Simulation summary

Q: What does PBEsol give for NaCN (space group Pnma)?
A: The mass per unit volume is 1.033 g/cc, the mean nearest-neighbour distance is 1.592 angstrom, the unit cell dimension a is 9.857 angstrom, the cell length b is 4.297 angstrom, the unit-cell edge length c is 7.441 angstrom and the mean Na–neighbor distance (4 nearest neighbors) is 2.454 angstrom.
In the lab, NaCN (cubic, Fm-3m) shows a density of 1.6 g/cm³.

Task: estimate the HSEsol result for intermetallic MgHfNi4 (space group F-43m, #216).
Answer: density of states N(E) averaged over approximately EF ± 0.4 eV 0.471 states/eV per atom

Q: What does r²SCAN give for a substitutional Mn impurity at the Co site in calcium cobalt antimonide (CaCoSb2) (space group P4/nmm, #129) (1 out of 8)?
A: The substitutional energy is -0.2 eV.

Q: What does mBEEF give for the intermetallic Sc2ZnAl (1 1 0) surface (space group P4/mmm, #123) (4.7 Å thick layer) (remark: doubtful: it includes the strain energy of another functional's geometry)?
A: The surface energy γ is 1.4 J/m^2.

Q: What does PBEsol give for a substitutional Ni impurity at the Co site in TlCoB2O6 (space group R-3, #148) (1 out of 4)?
A: The M_tot per cell is 1 μB and the largest single-site spin moment (m_max) is 1.002 μB.

Q: What does r²SCAN give for Mo substituting for Sn in alpha-SnS (space group Pnma) (1 in 16)?
A: The unit cell dimension a is 11.63 angstrom, the cell length b is 3.978 angstrom, the unit-cell edge length c is 4.355 angstrom, the average nearest-neighbor distance at the 3-coordinate dopant site is 2.512 angstrom and the volume change per atom is -1.809 %.

Q: What does r2SCAN+SOC give for the intermetallic TiNb7 (1 0 0) surface (space group I4/mmm, #139) (9.2 Å thick layer) (remark: doubtful: it includes the strain energy of another functional's geometry)?
A: The surface energy γ is 2.2 J/m^2.

Q: What does HSE06 give for a substitutional O impurity at the S site in a sheet of BiSF (doped with 8.33% oxygen) (remark: doubtful)?
A: The valence band maximum below the vacuum level is 7.6 eV.

Task: estimate the HSE06 result for a substitutional P impurity at the N site (next to 1 Ti and 5 Zr) in zirconium titanium nitride (Zr3TiN4) (space group I4/mmm, #139) (1 out of 16).
Answer: substitutional energy 3.5 eV

Q: What does BEEF-vdW give for the (001) surface of Zr2ZnC (space group Cmcm) (6.8 Å film) (remark: doubtful: it includes the strain energy of another functional's geometry)?
A: The surface energy γ is 1.6 J/m^2.

Q: What does PBEsol give for NiSbTe (space group P2_13, #198)?
A: The minimum optical phonon frequency ω_min at the Γ point (imaginary modes negative) is 72.23 1/cm.

Q: What does PET-OMAD-S (machine-learned potential) give for Sc5PSe4 (space group I4/m, #87)?
A: The Hill shear modulus is 47.66 GPa, the VRH-averaged elastic modulus E is 121.2 GPa, the elastic tensor component C11 is 185.0 GPa, the elastic tensor component C12 is 47.80 GPa, the elastic tensor component C13 is 26.30 GPa and the elastic tensor component C33 is 226.4 GPa.